## Li2TlI3 (P-4m2)
WC results
computed bandgap energy: 2.7 eV

## Ag2SnTiS4 (Pmn21), (110) slab, 10.5 Å film
hybrid DFT (HSE06) results
average nearest-neighbor distance ⟨dNN⟩: 2.366 angstrom
separation of the film's two opposite outermost atomic planes: 10.46 angstrom
shortest interatomic distance: 2.195 angstrom

## TiSe2 (C2/m)
r2SCAN+D3(BJ)-ATM results
average DOS within approximately ±0.4 eV of the Fermi level: 0.280 states/eV per atom

## CoNiCuAl2 (P3m1), (11-20) slab, 5.9 Å film
vdW-DF2 results
computed bandgap energy: 0.0 eV

## Ge2OF4 (Cc), neutral V_F defect (site 1 of 4), 28-atom cell
hybrid DFT (HSE06) results
remark: doubtful: differences from other cells or methods may come from unequal k-meshes, smearings or other settings
largest on-site spin moment: 0.374 μ_B

## ScAgSn (P63mc), (10-10) slab, 11.8 Å film
TASK results
computed bandgap energy: 0.0 eV

## Zr4GaSnN2 (P-6m2), neutral Zr_Ga defect, 32-atom cell
r2SCAN-L results
average DOS within approximately ±0.4 eV of the Fermi level: 0.474 states/eV per atom

## ScHfN (P3m1), (11-20) slab, 6.4 Å film
DFT-PBEsol results
work function: 3.2 eV